DFT results

[HSE06] Pt2AgAu (P2/m), (001) plane strained biaxially by +2%, remaining dimensions unchanged: lowest Γ-point phonon frequency excluding acoustic modes (imaginary reported as negative) = 63.88 1/cm
[rigid-ion Morse (force field)] Ca2Sn3O8 (C2/m), uniaxial strain ∥ [010]: -2%: E(ε) − E(0) = 3.412 meV per atom, stress along the uniaxial loading direction (positive for tension) = -3.942 GPa